Simulation summary

Crystal  Symmetry  Case  Functional  Calculated Eg^dir [eV]
TiSnPtSe6 (titanium tin platinum selenide)  R3, #146  on the lattice of TiSnPtS6  TASK  0.803